Within PBEsol, Mg6O4SeS (space group P-3m1) (2 + 2 superlattice) is found to have an enthalpy of formation of -2.06 eV atom⁻¹.
Within LDA, an isolated sheet of Br₂Fe (bilayer, parallel stacking, Br over Br) is found to have a DOS near EF (about ±0.2 eV) of 1.077 states/eV per atom, a spin polarization ratio near the Fermi energy of -100 % and a maximum spin magnetic moment on a single atom of 3.441 μB.
An isolated sheet of Bi₂Se₃ (double layer, interlayer rotation 180°, Se at the Bi top site) was studied in PBE+D3(BJ), where its CBM depth below vacuum equals 5.04 eV.
Within revPBE, Ga₂NP (space group #156) (remark: doubtful: it includes the strain energy of another functional's geometry) is found to have an enthalpy of formation of -0.08 eV atom⁻¹.
Within r2SCAN, CNNb₄O₂ (space group #166) (superlattice with 1/1 periodicity) (remark: doubtful: it includes the strain energy of another functional's geometry) is found to have an enthalpy of formation of -1.39 eV atom⁻¹.
Within PBE, ordered Mg₀.₂₅Zn₀.₂₅Cd₀.₅O (space group #115) (superlattice with 2/2 periodicity) (remark: doubtful: it includes the strain energy of another functional's geometry) is found to have an enthalpy of formation of -1.48 eV atom⁻¹.
BaSrZrTiO6 (space group Pmm2) (2 + 2 superlattice) was studied in rigid-ion Morse (force field) (remark: doubtful), where its bulk modulus B equals 173 GPa.
ordered TiTa₀.₅Nb₀.₅Mo₂ (space group #10) (superlattice with 1/1 periodicity) was studied in LDA+SOC (remark: doubtful: it includes the strain energy of another functional's geometry), where its enthalpy of formation equals -0.07 eV atom⁻¹.
FeNiPdPt (space group #123) (superlattice with 1/1 periodicity) was studied in EAM (force field), where its elastic stiffness coefficient c44 equals 86.68 GPa, its Poisson's ratio (Voigt–Reuss–Hill average) equals 0.358, its polycrystalline longitudinal elastic wave velocity vl equals 4.385 km/s, its polycrystalline shear wave velocity equals 2.060 km/s and its Debye temperature (elastic) equals 293.4 K.
Within optB88-vdW, ordered SnS₀.₅Se₀.₅ (space group #123) is found to have an atomic volume of 26.4 Å³/atom.
ordered Zr₀.₅Ti₀.₅Si (space group #11) (superlattice with 2/2 periodicity) was studied in PBEsol, where its ρ_calc equals 5.068 g/cm^3, its mean NN distance equals 2.529 Å, its unit-cell parameter a equals 5.140 Å, its cell parameter along the b axis equals 3.695 Å, its length of lattice vector c equals 6.738 Å and its β (conventional cell) equals 91.25 degrees.
Within HSE06, ordered Si₀.₅Ge₀.₅ (space group #51) (superlattice with 4/4 periodicity) is found to have a calculated VBM–CBM gap of 0.98 eV. Experimentally, Si0.5Ge0.5 (alloy, amorphous) has an optical gap of 1.43 eV (film, hydrogenated a-Si,Ge:H, about 50 at.% Ge, magnetron sputtered, Tauc plot).
ordered Al₀.₅Ga₀.₅As (space group #156) (superlattice with 2/2 periodicity) was studied in PBE+D3, where its calculated VBM–CBM gap equals 1.13 eV.
Within LDA, ordered ZnTe₀.₂₅S₀.₂₅Se₀.₅ (space group #156) (superlattice with 3/3 periodicity) is found to have a mh* (harmonic average over directions) of 0.260 m_0.
Within r2SCAN, CMo₂N₃Ti₂ (space group #156) (remark: doubtful) is found to have a net spin moment of 0.19 Bohr magnetons per atom.
An isolated sheet of SSeZr (two monolayers in the same orientation, sulfur above zirconium) was studied in PET-OMAD-S+D3(BJ) (machine-learned potential), where its binding energy per unit area between the two layers equals 0.607 J/m2.